Simulation summary

Crystal, Symmetry, System, Method, Remark, Result
pristine RuO₂(110), -, -, r²SCAN ΔSCF on r²SCAN+rVV10 geometries, -, "O 1s core-electron binding energy (CEBE) in the bulk interior, with respect to EF and calibrated to a single experimental line 529.36 eV"
low-density a-InGaZnO₄ (ρ = 4.75 g/cm³), -, "O atom (bonded to 2 In, 1 Ga and 1 Zn; 3.47 Å from the defect) at an O vacancy holding one H (charge -1; as H on metal; the missing O was bonded to 2 In and 1 Ga; nearest metals Ga at 1.9 Å, In at 2.0 Å, In at 2.2 Å, Zn at 3.3 Å and Zn at 3.4 Å)", HSE06 on r²SCAN geometries, "such values missed their lab check; a learned potential made the glass; the structure isn't a minimum in HSE06; metals trap two of the electrons, and in HSE06 such forms are almost never as stable as charge +1", NQCC C_Q for ¹⁷O -3.73 MHz
Al(CH₃)₃ on Al-terminated RuAl(100) with 22.3 Ru atoms per nm² preadsorbed, -, in-plane cell area 1.07 nm², r²SCAN+rVV10//rev-vdW-DF2, the same calculation in rev-vdW-DF2 missed its lab check on clean surfaces; the program warned about an electronic state; an adsorbed state may be short-lived; it may split as it lands; the layer is metastable, energy of adsorption (negative = exothermic) -3.90 eV; weakening of adsorption relative to the clean surface (positive if weaker) -2.19 eV
amorphous SiO₂ with 4.1×10¹⁴ OH/cm², -, "reaction O-H* + Ta(NMe2)5 → O-Ta(NMe2)4* + HNMe2 (Ta(NMe2)5 = pentakis(dimethylamido)tantalum) at a full inhibitor layer of (dimethylamino)trimethylsilane (bound by SiMe3(NMe2) + H* → SiC3H9* + C2H7N; 2.8 per nm²), less one molecule per cell,, lateral cell area 1.45 nm², under 10 Pa of gas", transition-state theory on ωB97M-V//r²SCAN+rVV10, not checked against measurements; one patch of a glass that a learned potential made; the slab has a lower form; with estimated vibrations, "activation energy for reaction out of the adsorbed state from the Arrhenius equation at 250 °C 0.63 eV; common logarithm of the forward reaction rate coefficient (per second, from the adsorbed state) at 250 °C 5.2; log10 of the reverse rate constant in s⁻¹ at 250 °C 4.7; log10 of the reaction probability per impingement at T = 250 °C -7.6"
cubic NaCl (table salt), Fm3̄m, "mode I cleavage on (110), cleaved between atomic layers 1.98 Å apart, each surface terminated by both Na and Cl", r2SCAN meta-GGA, not checked against measurements, relaxed work of separation W_sep in the 1×1 surface cell (both surfaces combined) 0.804 J m-2; unrelaxed cleavage energy (total for both faces) 0.858 J m-2; peak tensile stress in unrelaxed cleavage 4.89 GPa; displacement jump at peak traction 0.6 Å; unrelaxed cleavage energy per broken bond 0.30 eV
gas-phase reaction Mg(nPr)2 → Mg(nPr) + nPr, -, -, r²SCAN-D4//PBE0-D3(BJ), not checked against measurements, BDE at 298 K 209.4 kJ mol⁻¹
the gas-phase ion-pair formation e⁻ + SnFI2 → SnI2⁺ (rearranged) + F⁻ + e⁻, -, -, B2GP-PLYP-D3(BJ)//ωB97X-D3(BJ), not checked against measurements, thermodynamic threshold energy at 0 K 8.36 eV
non-crystalline In-Zn oxide of metal composition In:Zn = 1:2, -, "Zn atom (neighbours O at 1.92, 1.97, 1.97 and 2.22 Å; nearest metal Zn at 2.59 Å; 3.13 Å from the defect) at interstitial H (charge +1; as a hydroxyl; nearest metals Zn at 2.5 Å, Zn at 2.5 Å, In at 2.7 Å, In at 2.9 Å and Zn at 3.1 Å)", r2SCAN meta-GGA, "not checked against measurements; a learned potential made the glass; includes a lasting rearrangement of the glass; without the cell's charged background, about 0.2 eV higher per unit of positive charge; with the core hole its sign may differ", "initial-state Zn 1s core-level binding energy shift relative to the Zn average in the defect-free film 0.63 eV; Zn 1s binding energy shift without final-state effects, relative to the same atom in the absence of the defect 0.53 eV"